Simulation summary

PBEsol on r2SCAN geometries gives an extra Co atom in amorphous SrTiO3 (charge +2, mean over cells) (remark: not checked against measurements; a learned potential made the glass) a barrier to diffuse 10 Å from its lowest-energy site of 1.92 eV.
HSE06 on r2SCAN geometries gives an added Rh atom in a-Sc2O3 (defect charge +1, ensemble average over cells) (remark: not checked against measurements; a learned potential made the glass; the glass settles at the lowest site, which raises the barrier) a barrier to diffuse 10 Å from its lowest-energy site of 2.65 eV.
HSE06 on r2SCAN geometries predicts that an extra Co atom in amorphous La2Hf2O7 (charge 0, mean over cells) (remark: not checked against measurements; a learned potential made the glass) has a barrier to diffuse 10 Å from its lowest-energy site of 1.54 eV.
r2SCAN+rVV10 on r2SCAN geometries gives an added Rh atom in a-LaAlO3 (defect charge +1, ensemble average over cells) (remark: not checked against measurements; a learned potential made the glass) a barrier to diffuse 10 Å from its lowest-energy site of 2.82 eV.
PBEsol on r2SCAN geometries predicts that an extra Rh atom in amorphous SiOₓ with x = 1.75 (defect charge +1, ensemble average over cells) (remark: not checked against measurements; the glass is a bond-switching model; an electronic state is unsure) has a barrier to diffuse 10 Å from its lowest-energy site of 3.23 eV.
r2SCAN+rVV10 on r2SCAN geometries predicts that an extra Mn atom in fluorosilicate glass (SiOF) with 7% F (charge 0, mean over cells) (remark: not checked against measurements; the glass is a bond-switching model; charge or spin leaves the guest in some cells) has a barrier to diffuse 10 Å from its lowest-energy site of 2.23 eV.
r2SCAN+rVV10 on r2SCAN geometries gives an added W atom in a-Ga2O3 (defect charge +5, ensemble average over cells) (remark: not checked against measurements; a learned potential made the glass; charge or spin leaves the guest in some cells; a saddle is unconfirmed; a lower path may be missing) a barrier to diffuse 10 Å from its lowest-energy site of 7.45 eV.
HSE06 on r2SCAN geometries gives an added Cr atom in a-InGaZnO4 (defect charge +3, ensemble average over cells) (remark: not checked against measurements; a learned potential made the glass) a barrier to diffuse 10 Å from its lowest-energy site of 3.29 eV.